{"compound": "Cu3Sn", "space_group": "R-3m", "method": "r²SCAN", "closest Cu–Cu contact distance [Å]": 2.46, "Cu–Sn nearest-neighbor distance [Å]": 2.81}
{"compound": "tetragonal MoPd6Cu", "space_group": "No. 123", "method": "r²SCAN", "Mo–Pd nearest-neighbor distance [Å]": 2.71, "closest Pd–Pd contact distance [Å]": 2.71, "Pd–Cu nearest-neighbor distance [Å]": 2.75}
{"compound": "hexagonal In3Ga4Ge2", "space_group": "No. 189", "method": "r²SCAN", "Ga–Ge nearest-neighbor distance [Å]": 2.72, "closest Ga–Ga contact distance [Å]": 2.82, "In–Ga nearest-neighbor distance [Å]": 2.93}
{"compound": "monoclinic Sc4Cr2In3C3", "space_group": "No. 15", "method": "r²SCAN", "Cr–C nearest-neighbor distance [Å]": 2.06, "Sc–C nearest-neighbor distance [Å]": 2.24, "closest In–In contact distance [Å]": 2.97}
{"compound": "monoclinic Ag3NbBr2Cl6", "space_group": "No. 12", "method": "r2SCAN+rVV10", "Nb–Cl nearest-neighbor distance [Å]": 2.36, "Ag–Br nearest-neighbor distance [Å]": 2.60, "Ag–Cl nearest-neighbor distance [Å]": 2.77}
{"compound": "Y3Cu3Si", "space_group": "C2/m", "method": "r²SCAN", "Cu–Si nearest-neighbor distance [Å]": 2.39, "closest Cu–Cu contact distance [Å]": 2.52, "Y–Cu nearest-neighbor distance [Å]": 2.88}
{"compound": "Pb2MgBr6", "space_group": "C2/m", "method": "r2SCAN+rVV10", "Mg–Br nearest-neighbor distance [Å]": 2.67, "Pb–Br nearest-neighbor distance [Å]": 2.90}
{"compound": "tetragonal La2Ir3CuGe4", "space_group": "No. 115", "method": "r²SCAN", "Ir–Ge nearest-neighbor distance [Å]": 2.46, "Cu–Ge nearest-neighbor distance [Å]": 2.52, "La–Ge nearest-neighbor distance [Å]": 3.28}
{"compound": "monoclinic Ru2Re(NH3)10Cl10", "space_group": "No. 12", "method": "r2SCAN+rVV10", "N–H nearest-neighbor distance [Å]": 1.02, "Ru–N nearest-neighbor distance [Å]": 2.10, "H–Cl nearest-neighbor distance [Å]": 2.16, "Ru–Cl nearest-neighbor distance [Å]": 2.33, "Re–Cl nearest-neighbor distance [Å]": 2.35}
{"compound": "ScCu4ZnAl2", "space_group": "R-3m", "method": "r²SCAN", "Cu–Zn nearest-neighbor distance [Å]": 2.42, "Cu–Al nearest-neighbor distance [Å]": 2.49, "Sc–Cu nearest-neighbor distance [Å]": 2.73}
{"compound": "monoclinic BaTi2TeO8", "space_group": "No. 12", "method": "r²SCAN", "Ti–O nearest-neighbor distance [Å]": 1.69, "Te–O nearest-neighbor distance [Å]": 1.89, "Ba–O nearest-neighbor distance [Å]": 2.78}
{"compound": "hexagonal LaPd3Ga2", "space_group": "No. 191", "method": "r²SCAN", "Pd–Ga nearest-neighbor distance [Å]": 2.58, "La–Ga nearest-neighbor distance [Å]": 3.25}
{"compound": "triclinic Ba10Y5Cu15O32", "space_group": "No. 2", "method": "r2SCAN+U", "Cu–O nearest-neighbor distance [Å]": 1.81, "Y–O nearest-neighbor distance [Å]": 2.37, "Ba–O nearest-neighbor distance [Å]": 2.68}
{"compound": "orthorhombic Ti4NiSi4", "space_group": "No. 62", "method": "r²SCAN", "Ni–Si nearest-neighbor distance [Å]": 2.28, "closest Si–Si contact distance [Å]": 2.40, "Ti–Si nearest-neighbor distance [Å]": 2.50, "closest Ti–Ti contact distance [Å]": 2.50}
{"compound": "orthorhombic Cd(IO3)2", "space_group": "No. 19", "method": "r2SCAN+rVV10", "I–O nearest-neighbor distance [Å]": 1.82, "Cd–O nearest-neighbor distance [Å]": 2.27}
{"compound": "Ba4Zn2Ga", "space_group": "R-3m", "method": "r²SCAN", "Ba–Ga nearest-neighbor distance [Å]": 3.44, "Ba–Zn nearest-neighbor distance [Å]": 3.45}